Calculated properties

Compound	System	Theory	Remark	Solute segregation energy, referenced to a substitutional site in bulk RuAl (negative values favour segregation) [eV]
Co replacing Ru at the Σ7 (321) symmetric tilt boundary about [-111] in CsCl-type RuAl	Ru substitutional site, 2.9 Å off the boundary plane, 1 solute/1.00 nm²	r2SCAN	not checked against measurements	0.07